First-principles data

At the r2SCAN level, trigonal ZrYONS (space group P3m1, #156) shows a mean atomic volume of 15 Å^3/atom.
According to HSE06, hexagonal AlScCO (space group P6_3mc, #186) has a HSE06 conduction-band complexity factor of 5.4, a me* (HSE06, lightest direction) of 0.44 m_e, an effective mass m* of electrons along the axis of largest mass from the HSE06 hybrid functional of 2.27 m_e, a minimum vertical separation between the two lowest conduction bands near the CBM (HSE06) of 0.06 eV, an assured electron Fermi-surface complexity factor Nv*K* at the HSE06 level of 5.4 and an assured HSE06 electron DOS effective mass of 1.85 m_e.
At the r²SCAN+rVV10 level, monoclinic In2Se5 (space group C2, #5) shows a net magnetic moment μ of 0.0 μ_B/atom.
According to Boltzmann equation in r²SCAN, with Br's mass set to 35.5, NaMgBrCl2 (space group Pnma) (temperature: 300, mass of: Br, mass: 35.5) has a directionally averaged κL at room temperature from the r2SCAN phonon BTE with one element's mass altered of 1.42 W m-1 K-1, a phonon thermal conductivity κph in the highest-κ direction at room temperature, from the Boltzmann equation with r2SCAN and a modified mass for one element of 1.53 W m-1 K-1, a smallest principal component of the lattice thermal conductivity tensor at room temperature from the Boltzmann transport equation with r²SCAN and a modified mass for one element of 1.34 W m-1 K-1, a κL,max/κL,min at room temperature (r²SCAN, BTE, mass of one element modified) of 1.14, a κ_lat (avg., isotopically pure, 300 K, r2SCAN-BTE, mass of one element modified) of 1.43 W m-1 K-1 and a mean phonon Γ/ω at room temperature (r2SCAN BTE, atomic mass of one species altered) of 5.00 %.
According to r2SCAN, Fe5TiO9 (space group Cc) has a mean atomic volume of 10 Å^3/atom.
At the r2SCAN level, BeWN2 (space group R3m) shows a K0 of 307 GPa.
At the r2SCAN level, a (331) slab of cubic ScLiCs2F6 (space group Fm-3m, #225) shows a γ_surf of 0.3 J/m2.
At the r²SCAN+rVV10 level, triclinic AlGaH4SeSBrCl5 (space group P1, #1) shows an E_form of -0.9 eV/atom.
At the HSE06 with spin-orbit coupling where it matters level, spinel ZnGa2O4 (space group Fd-3m) shows an electron effective mass m* of 0.28 m_e.
At the r2SCAN level, cubic ZnPb3O4 (space group P-43n, #218) shows a mass density of 9.25 g/cm³, a decomposition energy (negative if stable) of 305 meV atom⁻¹ and an electronic DOS g(EF) of 0.04 per eV per atom.
At the r2SCAN level, trigonal Al4LuC3N (space group P3m1, #156) shows a K0 of 171 GPa.
According to r2SCAN, the (010) surface of Tb4Ga2O9 (space group P21/c) has a γ_surf of 1.5 J/m2.